We ran MS1 on Cr₃IrPt₂Zr₆ (space group Cmmm) (remark: doubtful: it includes the strain energy of another functional's geometry) and found that its enthalpy of mixing ΔH_mix from the P4/mmm end members Zr₂CrPt and Zr₂CrIr is 0.401 meV per atom.